Simulation summary

HSE06 run on monoclinic hafnium dioxide, Al_Hf-Al_Hf, lowest-energy structure taken separately for each charge (remark: its two charges lie on unlike sites or axes; not checked against measurements) finished: (0/-2) charge transition level above the VBM at -1.5% hydrostatic volume change = 1.816 eV, (0/-2) charge transition level above the VBM at +1.5% hydrostatic volume change = 1.768 eV, (0/-2) charge transition level above the VBM at -2% biaxial strain in the (001) plane = 1.961 eV, (0/-2) charge transition level above the VBM at +2% biaxial strain in the (001) plane = 1.685 eV, (0/-2) charge transition level above the VBM at -1% strain under uniaxial stress along [100] = 1.830 eV, (0/-2) charge transition level above the VBM at +1% strain under uniaxial stress along [100] = 1.733 eV
HSE06 run on sapphire (aluminium oxide), Hf_Al-La_Al, lowest-energy structure taken separately for each charge (remark: the supercell may bias an open shell's anisotropy; not checked against measurements) finished: (+1/0) charge transition level above the VBM at -1.5% hydrostatic volume change = 6.701 eV, (+1/0) charge transition level above the VBM at +1.5% hydrostatic volume change = 6.612 eV, (+1/0) charge transition level above the VBM at -2% biaxial strain in the (001) plane = 6.790 eV, (+1/0) charge transition level above the VBM at +2% biaxial strain in the (001) plane = 6.286 eV, defect level E(+1/0) − Ev in the most stable orientation, uniaxially stressed along [100] to -1% strain = 6.679 eV, defect level E(+1/0) − Ev in the most stable orientation, uniaxially stressed along [100] to +1% strain = 6.591 eV